First-principles data

Q: What does SevenNet-0 (machine-learned potential) give for Ba4ZnHgAsP3 (space group P1)?
A: The arithmetic mean of the Voigt and Reuss shear moduli is 13.56 GPa, the Hill-averaged Young's modulus is 35.46 GPa, the max. Γ phonon freq. (computed cell) is 256.7 cm-1, the alloy formation enthalpy from the P1 parent compounds Ba4Hg2AsP3 and Ba4Zn2AsP3 is -0.489 meV atom⁻¹, the Poisson's ratio from the Hill-averaged bulk and shear moduli is 0.308 and the longitudinal wave velocity of the polycrystalline aggregate is 3.120 km s⁻¹.

Task: estimate the HSE result for a nitrogen-for-oxygen substitution (N_{O}) (site 2 of 2) in MgIn2GeO6 (space group R3) (site fraction 1/24).
Answer: lattice parameter a 5.253 Å, c lattice constant 13.88 Å, average of the 4 shortest interatomic distances from the doping site 2.164 Å and atomic volume change ΔΩ/Ω0 0.693 %

Task: estimate the r²SCAN result for cupric molybdate-III(100) (4.6 Å thick layer) (remark: not the ground state).
Answer: specific surface energy 2.31 J/m2

Q: What does OFR2 give for PoGa2Se4 (space group I4/m) (remark: doubtful: it includes the strain energy of another functional's geometry)?
A: The heat of formation is -0.49 eV/atom.